Simulation summary

Calculations on GaNa₂Rb₃F₉ [P3̄m1] with DFT-r2SCAN yield a Ga–F nearest-neighbor distance of 1.90 angstrom, a Na–F nearest-neighbor distance of 2.23 angstrom and a Rb–F nearest-neighbor distance of 2.96 angstrom.
Calculations on type-II clathrate Na₂RbGe₁₇ with DFT-r2SCAN yield a first-neighbor distance r(Ge–Ge) of 2.49 angstrom, a Na–Ge nearest-neighbor distance of 3.36 angstrom and a Rb–Ge nearest-neighbor distance of 4.15 angstrom.